First-principles data

HSE06 (relaxed in HSE06) gives Cl on O's site in amorphous InGaZnO4 of low density (4.75 g/cm³) (mean over sites, Fermi level at the conduction band minimum, against ½Cl2 and ½O2) (remark: a learned potential made the glass; not checked against measurements; some of its traps are shallow in r2SCAN, and may ionise in a larger cell) an E_f (q = -1) of 1.66 eV.

r2SCAN+rVV10//rev-vdW-DF2 gives Ni(CH3N(CH2)CH2CH2N(CH3)CH3) adsorbate on NiSi(111) with mixed Ni/Si termination (remark: the same calculation in rev-vdW-DF2 missed its lab check) a formation energy taking Ni(s), CH4(g), NH3(g) and H2(g) as the reference states of 3.79 eV.

r2SCAN+rVV10//rev-vdW-DF2 predicts that cyclo[CH2CH2CH2CH2CH] on the Si termination of IrSi(011) (axis setting b < a < c) (remark: the same calculation in rev-vdW-DF2 missed its lab check) has a formation energy (reference species: CH4(g), H2(g)) of 3.19 eV.

optB88-vdW//rev-vdW-DF2 gives C2* on Mo(321) (remark: the same calculation in rev-vdW-DF2 missed its lab check) a formation energy (reference species: CH4(g), H2(g)) of 1.75 eV.

RPBE//rev-vdW-DF2 predicts that SiCl2N(CH3)2 adsorbed on Co/Si-terminated CoSi(100) (remark: the same calculation in rev-vdW-DF2 missed its lab check) has a ΔE_form against gas-phase CH4, NH3, SiH4, HCl and H2 of -0.14 eV.

rev-vdW-DF2 predicts that Ta(CH3CH(CH2)CH3)I4 adsorbed on the Al-terminated Al3Ta(110) surface (remark: this method missed its lab check; some starts fell apart, so it may be short-lived) has a formation energy taking Ta(s), CH4(g), HI(g) and H2(g) as the reference states of -2.46 eV.

RPBE//rev-vdW-DF2 predicts that NiCl* on Ni(111) (remark: the same calculation in rev-vdW-DF2 missed its lab check) has a formation energy referenced to solid Ni and gas-phase HCl and H2 of 0.09 eV.

rev-vdW-DF2 gives Al(C2H5)Cp adsorbed on Al/Sc-terminated Al3Sc(111) (remark: this method missed its lab check; some starts fell apart, so it may be short-lived) a formation energy referenced to solid Al and gas-phase CH4 and H2 of 6.03 eV.

RPBE//rev-vdW-DF2 predicts that RhCl adsorbed on Rh(211) precovered with 3.7 Cl per nm² (1.07 nm² cell) (remark: the same calculation in rev-vdW-DF2 missed its lab check on clean surfaces) has a formation energy referenced to solid Rh and gas-phase HCl and H2 of -0.19 eV and a ΔE_ads relative to the clean surface (positive = weaker adsorption) of 0.57 eV.

rev-vdW-DF2 predicts that SiH3 adsorbed on the Si-terminated CoSi2(111) surface (remark: this method missed its lab check) has a formation energy (reference species: SiH4(g), H2(g)) of -0.88 eV.

optB88-vdW//rev-vdW-DF2 predicts that CH3N(CH2)CHCH(O)N(CH3)CH3 adsorbed on Co(0001) (remark: the same calculation in rev-vdW-DF2 missed its lab check) has a reaction energy of formation from gaseous CH4, NH3, H2O and H2 of 5.58 eV.

optB88-vdW//rev-vdW-DF2 predicts that Al(acac)(CH3) adsorbed on Ru(0001) (acac: acetylacetonate) (remark: the same calculation in rev-vdW-DF2 missed its lab check) has a formation energy taking Al(s), CH4(g), H2O(g) and H2(g) as the reference states of 1.40 eV.